Ti₂CN (I4₁/amd), vacancy-mediated platinum diffusion, ordered alloy, substitutional on the Ti site, paired with a Ti vacancy / optB86b-vdW on r²SCAN geometries (remark: the same calculation in r2SCAN missed its lab check; diffusion in real samples may be far faster) / activation energy of diffusion with equilibrium vacancies (against bulk Ti) 9.10 eV
Pd₂Si (P6̄2m), vacancy-mediated lithium diffusion, at a Pd lattice site with a paired Pd vacancy, rich limits bounded by the pure elements or by spontaneously forming vacancies, no competing compounds included / RPBE on r²SCAN geometries (remark: the same calculation in r2SCAN missed its lab check; the whole cell distorts, so it may depend on the cell's size; diffusion in real samples may be far faster) / activation energy of diffusion with equilibrium vacancies (Pd-rich) 2.47 eV / activation energy of diffusion with equilibrium vacancies (Si-rich) 1.48 eV
NbAl₃ (I4/mmm), vacancy-mediated potassium diffusion, at an Al lattice site with a paired Al vacancy, rich limits bounded by the pure elements or by spontaneously forming vacancies, no competing compounds included / optB86b-vdW on r²SCAN geometries (remark: the same calculation in r2SCAN missed its lab check; an upper bound; diffusion in real samples may be far faster) / activation energy of diffusion with equilibrium vacancies (Nb-rich) 3.06 eV / activation energy of diffusion with equilibrium vacancies (Al-rich) 3.62 eV
ZrC (Fm3̄m), vacancy-mediated manganese diffusion, at a C lattice site with a paired C vacancy, rich limits bounded by the pure elements or by spontaneously forming vacancies, no competing compounds included / PBEsol on r²SCAN geometries (remark: the same calculation in r2SCAN missed its lab check; a lower path may be missing; diffusion in real samples may be far faster) / activation energy of diffusion with equilibrium vacancies (Zr-rich) 1.50 eV / activation energy of diffusion with equilibrium vacancies (C-rich) 2.46 eV
Os (P6₃/mmc), vacancy-mediated lithium diffusion, replacing osmium, with an osmium-site vacancy as its partner / PBEsol on r²SCAN geometries (remark: the same calculation in r2SCAN missed its lab check on differences between solutes) / activation energy of diffusion with equilibrium vacancies 6.07 eV / activation energy of diffusion at a fixed vacancy concentration 2.59 eV
RuSi (Pm3̄m), vacancy-mediated palladium diffusion, at a Ru lattice site with a paired Ru vacancy, rich limits bounded by the pure elements or by spontaneously forming vacancies, no competing compounds included / DFT (r2SCAN) (remark: this method missed its lab check; may not be converged with the cell's size; an upper bound; diffusion in real samples may be far faster) / activation energy of diffusion with equilibrium vacancies (Ru-rich) 4.49 eV / activation energy of diffusion with equilibrium vacancies (Si-rich) 4.22 eV
Ta₂C (P3̄m1), vacancy-mediated potassium diffusion, at a Ta lattice site with a paired Ta vacancy, rich limits bounded by the pure elements or by spontaneously forming vacancies, no competing compounds included / optB86b-vdW on r²SCAN geometries (remark: the same calculation in r2SCAN missed its lab check; diffusion in real samples may be far faster) / activation energy of diffusion with equilibrium vacancies (Ta-rich) 7.44 eV / activation energy of diffusion with equilibrium vacancies (C-rich) 6.44 eV